{"formula": "tetragonal URh2Ge2 (uranium rhodium germanide)", "sg": "I4/mmm", "xc": "HSE06", "density of states within about 0.4 eV of the Fermi energy [states/eV per atom]": 0.374, "largest single-site spin moment (m_max) [Bohr magnetons]": 2.630}
{"formula": "trigonal Hg3 Mn3 Se2 Te4", "sg": "P3m1", "xc": "r2SCAN", "magnetic moment [Bohr magnetons per atom]": 1.25}